Computed values

compound; space group; theory; mixing energy relative to Sn2SbCl and Sn2SbBr in the R-3m structure [meV per atom]
Sn8Sb4BrCl3; R-3m; DFT-PBE; 1.849